A Ru_Hf center in monoclinic hafnium oxide (P2_1/c) (charge +1, spin 3/2, about C1 symmetry, nucleus: O with 3 Hf at 2.06 to 2.12 Å, 2.76 Å from the atom with the most spin) was studied in DD-PBE0 on HSE06 geometries, where its isotropic ¹⁷O hyperfine coupling a equals -2.90 MHz, its axial ¹⁷O hyperfine coupling b (A∥ = a + 2b) equals -1.94 MHz, its quadrupole coupling eQVzz/h of ¹⁷O equals 1.76 MHz and its net spin on the atom (in its Voronoi cell) equals 0.030 electrons.
The reaction SiH4(g) + Cl* → H* + SiH3Cl(g) (exchange with a surface group; the two bonds swap partners) at a surface Si atom on Si(001) surface with a 2×1 surface unit cell and Cl termination (2.36 nm² cell) was studied in RPBE//r²SCAN+rVV10 (remark: not checked against measurements), where its adsorption energy before reaction (negative if bound) equals 0.08 eV, its reaction energy (from the separated reactants to the separated products) equals -0.19 eV and its reaction energy (from the separated reactants to the adsorbed products, before desorption) equals 0.84 eV.
Within CCSD(T)//ωB97X-D3(BJ), the gas-phase ion-pair formation e⁻ + SH(NEt2) → S(NEt2)⁺ + H⁻ + e⁻ (remark: not checked against measurements) is found to have a thermochemical threshold energy at 0 K of 9.58 eV.
Within HSE06, an O atom (bonded to 1 H at 0.98 Å, 1 Al at 1.92 Å and 1 Zn at 2.07 Å; bonded to the added H; 0.1 Å into the amorphous InGaZn4O7 from the interface) at C on O's site with added H (charge +4; spin moment 1 μB; 1.6 Å into the amorphous InGaZn4O7 from the interface) in a stack of amorphous Al2O3 on amorphous InGaZn4O7 (remark: one small model of the interface; includes a wider rearrangement of the stack; a lower structure may be missing) is found to have an intrinsic-atomic-orbital (IAO) charge of O (ground state) of -0.92 e.
Within DD-r²SCAN, a N_Al center in wurtzite aluminum nitride (P6_3mc) (in its lowest form at each charge) (remark: not checked against measurements) is found to have a relaxation volume (charge +1, Fermi level at the valence band top) of -5.7 Å³, a relaxation volume (charge +1, Fermi level at the conduction band bottom) of 1.3 Å³, a slope of the formation energy with tensile biaxial strain in the (001) plane (charge +1, Fermi level at the valence band top) of 139 meV/%, a slope of the formation energy with tensile strain under uniaxial stress along [100] (charge +1, Fermi level at the valence band top, minimum over orientations) of 1 meV/% and a slope of the formation energy with tensile strain under uniaxial stress along [100] (charge +1, Fermi level at the valence band top, maximum over orientations) of 146 meV/%.
the reaction Zn(C2H5)Cl* → Zn(C2H5)* + Cl* on Co(0001) was studied in harmonic transition-state theory on rev-vdW-DF2 (remark: this method missed its lab check on barriers; no saddle, as the path falls straight to the products; a reactant or product has no intact minimum), where its log10 of the backward rate constant in s⁻¹ (300 °C, per site at unit coverages) equals 8.5.
Within rev-vdW-DF2, the elementary step *Ti(NH)F → *Ti(HF)N on the N/Ti-terminated (100) surface of TiN (remark: this method missed its lab check; probably too high; no saddle, and the path may rise further; a reactant or product has no intact minimum) is found to have an energy of the proposed path's top above the adsorbed reactant of 2.77 eV.
Within HSE06, W on Y's site in YAG (Y3Al5O12) (Ia-3d) is found to have an emission width at 300 K (electron capture at charge +2) of 0.78 eV.
Within r²SCAN+rVV10, the etch step (*N)2(*NH)SiCl + HF(g) + H2O(g) → (*N)2(*NH)SiF + HCl(g) + H2O(g) (HF replacing Cl, with H2O as the proton's relay) on β-Si3N4(0001) with 6.0 NH2 and 6.0 NH per nm² (1.50 nm² cell) is found to have a highest occupied level of the slab (before the step, relative to vacuum) of -4.51 eV, a lowest unoccupied level of the slab (before the step, relative to vacuum) of -0.60 eV, a highest occupied level of the slab (after the step, with any gaseous product gone, relative to vacuum) of -4.51 eV and a lowest unoccupied level of the slab (after the step, with any gaseous product gone, relative to vacuum) of -0.60 eV.
the gas-phase dissociative electron attachment e⁻ + SiMe(OEt)3 → SiMe(OEt)2⁻ + OEt was studied in B2GP-PLYP-D3(BJ)//ωB97X-D3(BJ) (remark: not checked against measurements; a structure keeps a stray imaginary mode), where its thermochemical threshold energy at 0 K equals 4.16 eV.
In2O3:Ge (Ia-3, [Ge] = 9.5×10²⁰ cm⁻³, 3.12% of In sites) (periodic array of neutral dopants, site beside 6 O, at the undoped r2SCAN lattice, site symmetry -3, no spin-orbit coupling) was studied in r2SCAN (remark: the same calculation in HSE06 missed its lab check; another form is close in energy, and other methods may prefer it), where its computed change in the band gap (undoped host with as many electrons in jellium) equals -0.020 eV, its rise of the absorption edge (undoped host with as many electrons in jellium) equals 1.206 eV, its optical effective mass (undoped host with as many electrons in jellium) equals 0.388 m_e and its unscreened plasma energy (undoped host with as many electrons in jellium) equals 1.84 eV.
An O atom (bonded to 1 In and 3 Zn at 2.01 to 2.23 Å) in amorphous In-Ga-Zn oxide (In:Ga:Zn = 1:3:6) (defect-free, quenched sample 2) was studied in r2SCAN (remark: such values missed their lab check; a learned potential made the glass), where its quadrupole coupling C_Q of ¹⁷O equals -2.63 MHz and its field-gradient asymmetry η equals 0.53.
an O vacancy near the interface of amorphous Al2O3 on amorphous SiO2 (3.0 Å into the amorphous SiO2 from interface 2, at a site bonded to 2 Si) was studied in HISS (remark: one site in one model; not converged with the cell's size; the same calculation in HSE06 missed its lab check), where its effective correlation energy U (charge +1) equals 0.04 eV.
Within r²SCAN ΔSCF, an O atom (bonded to 2 Ta at 1.92 to 2.08 Å and 1 Ti at 2.59 Å; 2.4 Å into the amorphous Ta2O5 from the electrode's outer plane) in a stack of TiN(001)/amorphous Ta2O5/TiN(001) with an excess of 5.2 O atoms nm⁻² (remark: atoms' shifts narrowly missed their lab check; one small model of the interface; the shift's zero is unsure by a few tenths of an eV) is found to have a core-level O 1s binding-energy shift (relative to the mean line 3 to 5.5 Å from the metal in the amorphous Ta2O5) of 0.16 eV.
near-interface N vacancy in Al2O3/GaN(0001) (6.1 Å into the GaN from interface 2, the N face, (000-1), of GaN against Al2O3, at a site bonded to 4 Ga) was studied in TASK (remark: one site in one model; a metastable level in HSE06; not converged with the cell's size; the same calculation in HSE06 missed its lab check), where its transition level above valence band of GaN (+3/+2) equals 0.28 eV.
Within RPBE + transition-state theory with a kT/h prefactor, a regular Si-O bond near the interface of amorphous SiO2 on amorphous InGaZnO4 (0.4 Å into the amorphous InGaZnO4 from interface 1, total charge 0, reaction: Si-O + H2 → Si-H + H-O) (remark: one path at one site in one model; not checked against measurements) is found to have a log10 of the zero-point-corrected forward rate per second (at 125 °C) of -6.9, a log10 of the zero-point-corrected forward rate per second (at 400 °C) of 1.4, a log10 of the zero-point-corrected reverse rate per second (at 125 °C) of -6.1 and a log10 of the zero-point-corrected reverse rate per second (at 400 °C) of 1.9.
Al(CH3CH(CH2)CH3)3 adspecies on the (110) surface of Al/Ni-terminated NiAl was studied in detailed balance with unit sticking on rev-vdW-DF2 (remark: this method missed its lab check on binding energies; some starts fell apart, so it may be short-lived), where its log10 of the desorption rate constant in s⁻¹ (200 °C) equals 5.8, its log10 of the desorption rate constant in s⁻¹ (300 °C) equals 8.0 and its log10 of the desorption rate constant in s⁻¹ (400 °C) equals 9.6.
Within PBEsol, Ca-Hf co-doped wurtzite GaN with 8.33% Ca and 8.33% Hf on the cation sites (stress-free, one quasi-random Ga40Ca4Hf4N48 cell, uniform polarization reversal through the layered hexagonal structure) (remark: the same calculation in r2SCAN+rVV10 missed its lab check; real films switch at far lower fields) is found to have an intrinsic coercive field from the path's steepest slope (forward) of 29.8 MV/cm and an intrinsic coercive field from the path's steepest slope (backward) of 27.0 MV/cm.
An O atom (bonded to 1 In and 2 Ga; 3.39 Å from the defect) at interstitial H (charge +1; as a hydroxyl; nearest metals Ga at 2.4 Å, In at 2.7 Å, In at 2.8 Å, Ga at 3.1 Å and Ga at 3.3 Å) in amorphous In-Ga oxide (In:Ga = 1:1) was studied in r2SCAN (remark: such values missed their lab check; a learned potential made the glass), where its quadrupole coupling C_Q of ¹⁷O equals 6.55 MHz and its field-gradient asymmetry η equals 0.20.
Within r2SCAN, an O atom (bonded to 1 Ga and 2 Zn; to 1 Ga and 3 Zn without the defect; 1.61 Å from the defect) at interstitial H (charge +1; as a hydroxyl; nearest metals Zn at 2.2 Å, Zn at 2.4 Å, Zn at 2.5 Å, Ga at 2.5 Å and In at 2.7 Å) in amorphous 1:1:2 indium-gallium-zinc oxide (remark: not checked against measurements; a learned potential made the glass; without the cell's charged background, about 0.2 eV higher per unit of positive charge; with the core hole its sign may differ) is found to have an initial-state O 1s binding-energy shift (relative to its element's mean in the defect-free film) of 0.19 eV and an initial-state O 1s binding-energy shift (relative to the same atom without the defect) of -0.13 eV.
A top Al atom (originally bonded to 3 F and 3 O) carrying 1 Me2amd (the surface has 1 F fewer; Me2amd = N,N'-dimethylacetamidinate) on fluorinated α-Al2O3(0001), θ(F) = 10.2 nm⁻² (in a rebuilt form of the surface, 1.37 nm² cell) was studied in r²SCAN+rVV10 (remark: the starting site has a lower form; the surface has many rebuilt forms, and lower ones may exist), where its Bader charge of the Al atom equals 2.60 e, its total Bader charge of the ligands equals -0.75 e, its outward displacement of the Al atom equals 0.02 Å, its length of the Al atom's shortest bond to the surface equals 1.90 Å and its number of the Al atom's remaining bonds to the surface equals 4.
An O atom (bonded to 1 In, 1 Ga and 2 Zn at 1.87 to 2.43 Å) in InGaZnO4 (amorphous) (defect-free, quenched sample 8) was studied in LAK on r²SCAN geometries (remark: such values missed their lab check; a learned potential made the glass), where its quadrupole coupling C_Q of ¹⁷O equals -3.14 MHz.
Within r²SCAN ΔSCF on HSE06 geometries, the mean line of the regular Si atoms inside the amorphous SiO2 in a stack of SiO2/4H-SiC stack with (0001) and (000-1) interfaces (model 4) (remark: one small model of the interface; the frozen core made Si's shifts 12% too large in test molecules; includes this model's interface dipole) is found to have a core-level Si 2p binding-energy shift (relative to the mean line inside the 4H-SiC) of 2.87 eV.
Within B2GP-PLYP-D3(BJ)//ωB97X-D3(BJ), the gas-phase dissociative electron attachment e⁻ + ZnEt(NMe2) → ZnEt⁻ + NMe2 (remark: not checked against measurements) is found to have a thermochemical threshold energy at 0 K of 2.20 eV.